Simulation summary

α-cristobalite SiO2 (101) with silanol number αOH = 4.9 nm⁻² (single silanols), Ni atom (in HNiS; bonded to S, and to 2 O of the surface) of the adsorbed product of the step O-Ni(C5H5)* + H2S → O-Ni(SH)* + CpH (earlier: NiCp2 binds at O-H and loses Cp as CpH), θ = 0.61 nm⁻² by r2SCAN+rVV10 (remark: the product may have lower forms) -> internuclear distance of the nickel-sulfur bond 2.13 Å, shortest Ni–O_surf bond distance 1.80 Å, Ni-O bond length to surface (max) 2.09 Å, vertical offset Δz from the highest non-H atom of the pre-adsorption surface 0.7 Å